First-principles data

| Formula | Case | Functional | Remark | Result |
|---|---|---|---|---|
| 2H-MoS2 (P63/mmc) with 12.5% of the Mo atoms replaced by V (2.3×10²¹ cm⁻³) | bulk layered crystal, periodic array of neutral dopants, at the undoped r2SCAN+rVV10 lattice, no spin-orbit coupling | r2SCAN on r2SCAN+rVV10 geometries | not checked against measurements | ΔE_V on doping (host-core aligned) 0.250 eV; retained spectral weight at the valence band maximum (VBM) 91 %; VBM weight on V 22 %; host-core-aligned shift of the conduction band minimum (CBM) with doping 0.109 eV; spectral weight retained by the conduction band edge 96 %; proportion of the CBM wavefunction residing on V 4.7 % |
| SiGe (F-43m) with Sn on 3.12% of the Ge sites (7.3×10²⁰ cm⁻³) | ordered alloy, periodic array of neutral dopants, at the undoped r2SCAN lattice, no spin-orbit coupling | LAK on r2SCAN geometries | not checked against measurements | ΔE_V on doping (host-core aligned) 0.026 eV; retained spectral weight at the valence band maximum (VBM) 99 %; VBM weight on Sn 3.3 %; host-core-aligned shift of the conduction band minimum (CBM) with doping 0.002 eV; spectral weight retained by the conduction band edge 99 %; proportion of the CBM wavefunction residing on Sn 1.8 % |